{"formula": "monoclinic cesium rubidium thallium iodide (CsRbTl2I4)", "sg": "#10", "case": "strontium atom occupying a cesium lattice site (Sr(Cs)), substituted fraction x = 1/4", "xc": "LDA", "remark": "doubtful", "net spin magnetic moment per cell [Bohr magnetons]": 0.004, "largest atomic spin magnetic moment [Bohr magnetons]": 0.000}
{"formula": "monoclinic magnesium zinc oxide (MgZn2O3)", "sg": "#6", "case": "neutral vacant magnesium site (Va(Mg)) (site 2 of 2), supercell of 24 atoms", "xc": "r²SCAN", "net spin magnetic moment per cell [Bohr magnetons]": 2, "largest atomic spin magnetic moment [Bohr magnetons]": 0.438}
{"formula": "rhombohedral manganese iron tantalum oxide (Mn2FeTaO6)", "sg": "#146", "case": "neutral antisite manganese on the iron sublattice (Mn(Fe)), supercell of 40 atoms", "xc": "LDA+U", "net spin magnetic moment per cell [Bohr magnetons]": 21, "largest atomic spin magnetic moment [Bohr magnetons]": 4.560}
{"formula": "H6AlO4I", "sg": "C2/c", "case": "Hg substituting for Al, 1 in 4", "xc": "PBEsol", "net spin magnetic moment per cell [Bohr magnetons]": 1, "largest atomic spin magnetic moment [Bohr magnetons]": 0.215}
{"formula": "HPN2", "sg": "P212121", "case": "neutral N vacancy (2-fold site), 32-atom cell", "xc": "BLYP", "net spin magnetic moment per cell [Bohr magnetons]": 1, "largest atomic spin magnetic moment [Bohr magnetons]": 0.206}
{"formula": "orthorhombic barium yttrium oxide (BaY2O4)", "sg": "#63", "case": "neutral vacant yttrium site (Va(Y)), supercell of 28 atoms", "xc": "r²SCAN+D3(BJ)", "net spin magnetic moment per cell [Bohr magnetons]": 3, "largest atomic spin magnetic moment [Bohr magnetons]": 0.830}
{"formula": "orthorhombic MoPO4", "sg": "#63", "case": "neutral native molybdenum interstitial (Mo(i)), supercell of 48 atoms", "xc": "r²SCAN", "remark": "not the ground state; doubtful", "net spin magnetic moment per cell [Bohr magnetons]": 18, "largest atomic spin magnetic moment [Bohr magnetons]": 1.968}
{"formula": "LiBC4N4", "sg": "P-43m, cubic", "case": "Zn atom occupying a B lattice site, 1/4 substitution", "xc": "PBEsol", "net spin magnetic moment per cell [Bohr magnetons]": 1, "largest atomic spin magnetic moment [Bohr magnetons]": 0.105}
{"formula": "IrSF", "case": "Pb substituting for Ir in a sheet, 1 in 12", "xc": "LDA", "net spin magnetic moment per cell [Bohr magnetons]": 0.976, "largest atomic spin magnetic moment [Bohr magnetons]": 0.078}
{"formula": "monoclinic Ga6Al2NP7", "sg": "#8", "case": "neutral native aluminum interstitial (Al(i)), supercell of 48 atoms", "xc": "r²SCAN", "remark": "doubtful", "net spin magnetic moment per cell [Bohr magnetons]": 0.479, "largest atomic spin magnetic moment [Bohr magnetons]": 0.031}
{"formula": "2H-WS2", "case": "magnesium atom occupying a tungsten lattice site (Mg(W)), substituted fraction x = 1/8", "xc": "r²SCAN+D3(BJ)", "remark": "doubtful", "net spin magnetic moment per cell [Bohr magnetons]": 0.312, "largest atomic spin magnetic moment [Bohr magnetons]": 0.065}
{"formula": "triclinic In2Ga2P3Sb", "sg": "#1", "case": "zinc atom occupying a gallium lattice site (Zn(Ga)) (site 2 of 2), substituted fraction x = 1/8", "xc": "r²SCAN", "remark": "doubtful", "net spin magnetic moment per cell [Bohr magnetons]": 0.451, "largest atomic spin magnetic moment [Bohr magnetons]": 0.055}
{"formula": "GeGa2O4", "sg": "Ama2", "case": "Cd substituting for Ga, 1 in 12", "xc": "SOGGA", "net spin magnetic moment per cell [Bohr magnetons]": 0.999, "largest atomic spin magnetic moment [Bohr magnetons]": 0.316}
{"formula": "rhombohedral indium gallium nitride (In3Ga2N5)", "sg": "#160", "case": "sulfur atom occupying a nitrogen lattice site (S(N)) (site 3 of 5), 20% S-doped", "xc": "LDA", "remark": "doubtful", "net spin magnetic moment per cell [Bohr magnetons]": 0.284, "largest atomic spin magnetic moment [Bohr magnetons]": 0.184}
{"formula": "coesite (SiO2)", "case": "bismuth atom occupying a silicon lattice site (Bi(Si)) (site 2 of 2), substituted fraction x = 1/8", "xc": "LDA", "net spin magnetic moment per cell [Bohr magnetons]": 1, "largest atomic spin magnetic moment [Bohr magnetons]": 0.252}
{"formula": "rhombohedral Sb2Se2Te", "sg": "#166", "case": "niobium atom occupying an antimony lattice site (Nb(Sb)), substituted fraction x = 1/14", "xc": "DD-r²SCANH", "net spin magnetic moment per cell [Bohr magnetons]": 2, "largest atomic spin magnetic moment [Bohr magnetons]": 1.335}
{"formula": "tetragonal Mn-Ga-Al compound MnGa4Al", "sg": "#140", "case": "neutral oxygen at an interstitial site (O(i)), supercell of 24 atoms", "xc": "HSE06", "remark": "doubtful", "net spin magnetic moment per cell [Bohr magnetons]": 9.646}
{"formula": "orthorhombic barium mercury sulfide (Ba2HgS3)", "sg": "#62", "case": "phosphorus atom occupying a sulfur lattice site (P(S)) (site 3 of 3), 8.33% P-doped", "xc": "LDA", "net spin magnetic moment per cell [Bohr magnetons]": 0.999, "largest atomic spin magnetic moment [Bohr magnetons]": 0.597}
{"formula": "cubic MgO2", "case": "cobalt atom occupying a magnesium lattice site (Co(Mg)), substituted fraction x = 1/16", "xc": "r²SCAN+rVV10", "net spin magnetic moment per cell [Bohr magnetons]": 3, "largest atomic spin magnetic moment [Bohr magnetons]": 2.606}
{"formula": "orthorhombic LaLuO3", "case": "hafnium atom occupying a lanthanum lattice site (Hf(La)), substituted fraction x = 1/8", "xc": "PBEsol", "net spin magnetic moment per cell [Bohr magnetons]": 1, "largest atomic spin magnetic moment [Bohr magnetons]": 0.126}
{"formula": "hexagonal indium gallium aluminum nitride (InGaAlN3)", "sg": "#186", "case": "neutral vacant nitrogen site (Va(N)) (next to 1 Ga and 3 In), supercell of 48 atoms", "xc": "PBEsol", "remark": "doubtful", "net spin magnetic moment per cell [Bohr magnetons]": 0.375, "largest atomic spin magnetic moment [Bohr magnetons]": 0.018}
{"formula": "Rb2MnBr4", "sg": "I4/mmm", "case": "Sr substituting for Rb, 1 in 8", "xc": "r²SCAN", "remark": "doubtful", "net spin magnetic moment per cell [Bohr magnetons]": 0.116, "largest atomic spin magnetic moment [Bohr magnetons]": 4.390}
{"formula": "monoclinic Mg2Zn3Se2Te3", "sg": "#8", "case": "indium atom occupying a zinc lattice site (In(Zn)) (site 1 of 3), substituted fraction x = 1/9", "xc": "TASK", "remark": "doubtful: the moment doesn't fit the electron count, so bands are partly filled on this k-mesh", "net spin magnetic moment per cell [Bohr magnetons]": 0.884, "largest atomic spin magnetic moment [Bohr magnetons]": 0.239}
{"formula": "monoclinic magnesium cadmium zinc oxide (Mg4CdZnO6)", "sg": "#12", "case": "neutral vacant magnesium site (Va(Mg)) (site 1 of 2), supercell of 24 atoms", "xc": "LDA+U", "net spin magnetic moment per cell [Bohr magnetons]": 0.001, "largest atomic spin magnetic moment [Bohr magnetons]": 0.006}
{"formula": "Sr2GeO4", "sg": "Fddd", "case": "In substituting for Ge, 1 in 4", "xc": "r²SCAN", "net spin magnetic moment per cell [Bohr magnetons]": 1, "largest atomic spin magnetic moment [Bohr magnetons]": 0.198}
{"formula": "rhombohedral magnesium titanium fluoride (MgTiF6)", "sg": "#148", "case": "antimony atom occupying a titanium lattice site (Sb(Ti)), substituted fraction x = 1/4", "xc": "r²SCAN", "net spin magnetic moment per cell [Bohr magnetons]": 1, "largest atomic spin magnetic moment [Bohr magnetons]": 0.246}
{"formula": "diamond cubic Si", "sg": "Fd-3m", "case": "Ir substituting for Si, 1 in 54", "xc": "B1WC", "remark": "doubtful", "net spin magnetic moment per cell [Bohr magnetons]": 1}
{"formula": "monoclinic Li4NCl", "sg": "#12", "case": "lead atom occupying a lithium lattice site (Pb(Li)) (6-fold site), at a (10-10) biaxial strain of -1.5% (ordered structure's axes), site fraction 1/16", "xc": "r²SCAN", "net spin magnetic moment per cell [Bohr magnetons]": 1, "largest atomic spin magnetic moment [Bohr magnetons]": 0.333}
{"formula": "hexagonal strontium aluminum phosphide (SrAl2P2)", "sg": "#194", "case": "lead atom occupying an aluminum lattice site (Pb(Al)), substituted fraction x = 1/12", "xc": "PBEsol+D3", "remark": "doubtful", "net spin magnetic moment per cell [Bohr magnetons]": 0.256, "largest atomic spin magnetic moment [Bohr magnetons]": 0.044}
{"formula": "orthorhombic potassium silver titanium selenide (K2Ag2TiSe4)", "sg": "#21", "case": "strontium atom occupying a potassium lattice site (Sr(K)), substituted fraction x = 1/8", "xc": "LDA", "net spin magnetic moment per cell [Bohr magnetons]": 0.914, "largest atomic spin magnetic moment [Bohr magnetons]": 0.293}
{"formula": "tetragonal barium zirconium oxide (BaZrO3)", "sg": "#140", "case": "lithium atom occupying a zirconium lattice site (Li(Zr)), substituted fraction x = 1/6", "xc": "r²SCAN", "net spin magnetic moment per cell [Bohr magnetons]": 3.001, "largest atomic spin magnetic moment [Bohr magnetons]": 0.372}
{"formula": "K3InBr4", "sg": "I4/mmm", "case": "neutral In vacancy, 32-atom cell", "xc": "PBEsol", "remark": "doubtful: the moment doesn't fit the electron count, so bands are partly filled on this k-mesh", "net spin magnetic moment per cell [Bohr magnetons]": 0.522, "largest atomic spin magnetic moment [Bohr magnetons]": 0.183}